Calculated properties

- tetragonal (P42/nmc) Hf0.5Zr0.5O2:Ba with Ba at a cation-site fraction of 3.12% and compensating V_O at an O-site fraction of 1.56%, εxx = εyy = +3% referred to the polar phase's (111) plane, this phase's own lowest-energy orientation, one SQS realization, Zr16Hf15BaO63: r²SCAN+rVV10 (remark: not checked against measurements; the tetragonal cell is distorted, and is tetragonal only on average) calculated band gap (counting any defect levels) 4.25 eV
- a 5-layer stack of BN in Ab Ba Cb Ba Ab stacking, sites lettered from the bottom, anions in capitals: HSE06 on r²SCAN+rVV10 geometries (remark: not checked against measurements) calculated band gap 5.54 eV